We ran PBEsol on NaLiAl2O4 [C2/m] and found that its length of lattice vector a is 10.25 Å, its lattice constant b is 2.847 Å, its lattice parameter c is 4.942 Å, its volumetric mass density is 3.447 g cm⁻³, its average nearest-neighbor distance is 1.991 Å and its conventional unit-cell parameter β is 98.92 degrees.
When the cubic indium phosphide(110) surface [F-43m] (thickness t = 10.4 Å) is calculated with PBEsol, the electron affinity (EA) is 4.2 eV. In the lab, it shows an electron affinity of 4.38 eV (single crystal, (110) face, photoelectric threshold minus gap).
When a freestanding sheet of chromium diselenide is calculated with HSE06 (remark: doubtful: this k-mesh is coarse for a metal), the work function is 6.7 eV.
We ran LDA on β-titanium trichloride (remark: doubtful) and found that its density of states N(E) averaged over approximately EF ± 0.4 eV is 0.514 states/eV per atom.
We ran PBEsol on the AlBN2(11-20) surface [P3m1] (thickness t = 5.7 Å) and found that its calculated energy gap is 2.3 eV.
We ran LDA on the ordered CdS0.5Se0.5(100) surface [Pmn21] (thickness t = 8.3 Å) and found that its ionization potential (IP) is 6.1 eV.
We ran HSE06 on the ordered Sn0.5Ge0.25Si0.25(11-20) surface [R3m] (slab thickness 4.3 Å, H-passivated) and found that its calculated direct gap Eg,dir is 2.617 eV.
We ran r2SCAN on Cd2Al4S7O [R3m] and found that its formation enthalpy is -1.3 eV/atom.
We ran LDA on BaFe2PAs [I4mm] (remark: doubtful: it includes the strain energy of another functional's geometry) and found that its formation enthalpy is -0.8 eV/atom.
When the point defect Cu_{Mg} (site 1 of 2) in MgZn2O3 [Cm] (sublattice concentration 1/6) is calculated with MACE-MPA-0 (machine-learned potential), the substitutional energy is 4.6 eV.
When the point defect Si_{C}^{0} (site 5 of 6) in SnSi5C6 [P3m1] (48 atoms per supercell) is calculated with PBEsol, the average displacement of first-nearest-neighbor atoms away from the defect site is 0.226 Å and the largest atomic shift in the host crystal is 0.302 Å.
We ran r²SCAN+D3(BJ) on the point defect P_{N} (site 2 of 6) in ordered Ga0.5Al0.5N [Cm] (sublattice concentration 1/12) (remark: doubtful: it includes the strain energy of another functional's geometry) and found that its substitutional energy is 3.4 eV.
When rock salt titanium carbide is calculated with LDA (remark: doubtful: it includes the strain energy of another functional's geometry), the formation enthalpy is -0.9 eV/atom. As measured, TiC (Fm-3m) has a formation enthalpy of -184.6 kJ/mol (NaCl type, 293 K).
When the TaMo(100) surface [Cmmm] (thickness t = 8.1 Å) is calculated with PBE, the surface formation energy is 3.1 J m⁻².
When the L10 NiFe(110) surface [P4/mmm] (thickness t = 3.6 Å) is calculated with PBEsol (remark: doubtful: it includes the strain energy of another functional's geometry), the surface formation energy is 2.7 J m⁻².
When LiTi2O4 [I41/amd] is calculated with PBE, the length of lattice vector a is 5.975 Å and the lattice parameter c is 8.448 Å.